First-principles data

Si(100)-(2×1) with a monolayer of hydrogen (one H on every dimerized Si), reaction Si-H* + Ta(NMe2)5 → Si-NMe2* + TaH(NMe2)4 (ligand's swap with surface hydrogen), lateral cell size 1.18 nm² by r2SCAN+rVV10 → length of the new silicon–nitrogen bond in the reaction product 1.73 Å